First-principles data

SevenNet-l3i5 (machine-learned potential) gives WMoN (I4₁md) an E_form of -0.19 eV/atom.

RPBE gives Sc₄MgZnS₈ (F4̄3m) (remark: doubtful: it includes the strain energy of another functional's geometry) an E_form of -1.62 eV/atom.